Simulation summary

Mg2HfIr2Au [P4/mmm]; PBEsol; volume per atom 16.4 Å³/atom
SmPd4Ag5 [P4/mmm]; r²SCAN; volume per atom 17.2 Å³/atom
AgAuSiSe3 [Cc]; r²SCAN+rVV10; volume per atom 23.7 Å³/atom
MgAl2Zr7N11 [Cm]; r²SCAN; volume per atom 12.3 Å³/atom
DyHS [P63/mmc]; r²SCAN+rVV10; volume per atom 14.8 Å³/atom
Zr3MoC4 [R-3m]; r²SCAN; volume per atom 12.3 Å³/atom
FeZn3 [R-3m]; r²SCAN; volume per atom 13.2 Å³/atom
CuPdO2 [Pmmm]; r²SCAN; volume per atom 11.7 Å³/atom
Zn2Pt2SnO8 [Pm]; r²SCAN; volume per atom 11.3 Å³/atom
Ta3Mo4Re2Fe [P4/mmm]; r²SCAN; volume per atom 15.7 Å³/atom
Hf4NH5 [R3m]; r²SCAN; volume per atom 10.0 Å³/atom
Y2ScCu15 [P6/mmm]; r²SCAN; volume per atom 14.2 Å³/atom